{"compound": "WFe2 Laves phase", "method": "rSCAN", "remark": "doubtful: it includes the strain energy of another functional's geometry", "formation energy from the elements [eV atom⁻¹]": 0.21}
{"compound": "PdCu5Sn6", "space_group": "P-3m1, No. 164", "method": "AM05", "electronic density of states near the Fermi level (within about 0.4 eV) [states/eV per atom]": 0.330}
{"compound": "ordered Mg0.25Cd0.25Zn0.5O", "space_group": "Pm, No. 6", "system": "+3% biaxial strain parallel to (100)", "method": "GLLB-SC", "calculated Eg [eV]": 2.47}
{"compound": "B82 Ni2In", "system": "under an applied pressure of 2 GPa", "method": "DFT (PBE)", "ΔV/V [%]": -1.416}